Calculated properties

| Formula | Functional | Remark | Proposed-path barrier height above the adsorbed initial state [eV] | Maximum energy along the proposed reaction path, relative to the gas-phase reactant [eV] |
|---|---|---|---|---|
| the reaction MoOF4* → MoF4* + O* on Mo(321) | rev-vdW-DF2 | this method missed its lab check; it probably has a faster way to split; no saddle, as the path falls straight to the products | 0.17 | -4.25 |